According to LAK on r2SCAN geometries, an O atom (bonded to 1 In and 2 Ga; 3.09 Å from the defect) at an O vacancy (charge 0; the missing O was bonded to 1 In and 2 Ga; nearest metals Ga at 1.7 Å, In at 1.8 Å, Ga at 2.4 Å, Ga at 3.4 Å and Ga at 3.4 Å) in amorphous In-Ga oxide (In:Ga = 1:2) (remark: such values missed their lab check; a learned potential made the glass; it may ionize in a larger cell) has a ¹⁷O NMR quadrupolar coupling parameter C_Q of -4.03 MHz. According to HSE06 ΔSCF on HSE06+D3(BJ) geometries, a Hf atom (bonded to 5 O at 2.00 to 2.11 Å; 2.0 Å from the defect's centre; 6.2 Å into the amorphous HfO2 from the interface) at an O vacancy (charge 0; 6.4 Å into the amorphous HfO2 from the interface) in a stack of single-layer WSe2 with an amorphous HfO2 overlayer (remark: atoms' shifts narrowly missed their lab check; one small model of the interface; the frozen core made Hf's shifts 21% too large in test molecules) has a ΔEB(Hf 4f) relative to the same atom in the defect-free system of -0.43 eV. According to PBEsol on HSE06 geometries, K on Ga's site in beta-Ga2O3 [C2/m] (charge +1, spin 3/2, on the Ga site with 4 O at a mean 1.84 Å, about C1 symmetry) (remark: a lower, rearranged state exists) has a net spin magnetization summed over all Ga sites of -0.04 electrons, a net spin magnetization summed over all K sites of 0.05 electrons and a net spin magnetization summed over all O sites of 2.98 electrons. At the r2SCAN+rVV10 level, the reaction Sn-O + HF → Sn-F + H-O of one molecule with one Sn-O bond in glassy ZnSnO3 (one site chosen for a low-lying transition state, bond length 2.05 Å, 6 O on the attacked Sn, 3 Sn on the leaving O at 109° and 144° to the bond, molecule alongside prior to reaction) (remark: a learned potential made the glass) shows a Sn···O separation of the attacked centre and the leaving atom of 2.04 Å, a r(Sn_attacked–F_molecule) of 2.86 Å, a F–H distance (F from the molecule, H the transferred atom) of 1.01 Å and a distance between the leaving O and the transferred H of 3.36 Å. According to rev-vdW-DF2, the reaction Rh(CH2CHCHCH2)(Cp)* → Rh(Cp)* + CH2CHCHCH2* on Rh(111) precovered with 1.9 (Cp) per nm² (periodic surface cell of 1.57 square nanometres) (remark: the barrier may be too high, as the path starts above the reactants' lowest state; DFT didn't follow the whole path) has a TS Rh···C distance (bond cleavage) of 2.09 Å, a rigid-slab imaginary frequency at the first-order saddle point, given as a positive number of 68 cm⁻¹, a net charge on the adsorbate at the saddle point (Bader partitioning) of -0.19 e and an E_ZPE(TS) − E_ZPE(IS) of -0.08 eV. According to rev-vdW-DF2, the reaction Ir(MeCp)(chd)* → Ir(chd)* + (MeCp)* on Ir(111) precovered with 5.6 CO per nm² (1.61 nm² cell, chd: 1,3-cyclohexadiene) (remark: this method missed its lab check on clean surfaces' barriers; DFT didn't follow the whole path) has an ETS − E(separately adsorbed products) of 3.49 eV. At the RPBE//rev-vdW-DF2 level, the reaction Hf(N(CH3)2)Cp(NH)* → HfCp(NH)* + N(CH3)2* on Hf/N-terminated HfN(100) shows a forward barrier Ea,fwd, referenced to the adsorbed reactant of 1.34 eV. At the r2SCAN+rVV10 level, NH2 on OH/H-terminated GaN(10-10), one OH per top Ga and one H per top N (molecularly adsorbed at 1.01 per nm²) shows an E_def,surf of 0.13 eV, a deformation energy of the adsorbate of 0.01 eV, an interaction energy of the strained adsorbate and surface in the distortion/interaction analysis of -0.62 eV, a nonlocal correlation contribution to the adsorption energy (dispersion) of -0.12 eV, a change in zero-point vibrational energy on adsorption of 0.08 eV and a top harmonic vibrational wavenumber of the adsorbate of 3417 cm⁻¹. According to r2SCAN ΔSCF, a Ga atom (neighbours O at 1.79, 1.81, 1.84 and 1.88 Å; nearest metal Ga at 2.71 Å) in amorphous gallium zinc oxide with an atomic Ga:Zn ratio of 5:1 (defect-free, melt-quenched sample 8) (remark: not checked against measurements; a learned potential made the glass) has a ΔBE(Ga 2p) relative to the Ga mean in the defect-free film of -0.38 eV. According to r2SCAN ΔSCF on r2SCAN+rVV10 geometries, a Cl atom (in HCl; bonded to H, and to Zr of the surface; accepting an H bond from O, donating an H bond to O) of reacted SOCl2 (split into OS (on O and Zr), HCl (with H from the slab, on Zr) and Cl (on Zr)) on ZrO2(-111) (monoclinic, hydroxylated, bridging OH at 4.5 nm⁻²) (θ = 0.75 nm⁻²) (remark: its lab check passed, but had no case like this; other products may be lower) has a Cl 2p3/2 core ionization energy (relative to the vacuum level of the surface with no adsorbate, calibrated using one experimental peak) of 204.92 eV. At the r2SCAN meta-GGA level, an ordered alloy with Ga on 1 of 16 Mo sites in Mo [Im-3m] (neutral Mo15Ga cell of symmetry Pm-3m) shows a mean lattice parameter ⟨a⟩ (host-cell basis) of 3.146 Å. According to r2SCAN meta-GGA, extra In atom at an interstitial site near the amorphous HfO2/amorphous InGaZn4O7 interface (2.7 Å into the amorphous HfO2 from interface 1, bonded to 5 O at charge +3, bonded to 2 Hf + 3 O at charge +1) (remark: one site in one model; one charge is only metastable; not converged with the cell's size; the same calculation in HSE06 missed its lab check) has a thermodynamic charge-state transition energy (+3/+2) measured from the valence band top of amorphous InGaZn4O7 of 3.62 eV, a thermodynamic charge-state transition energy (+3/+1) measured from the valence band top of amorphous InGaZn4O7 of 2.69 eV and a thermodynamic charge-state transition energy (+2/+1) measured from the valence band top of amorphous InGaZn4O7 of 1.77 eV.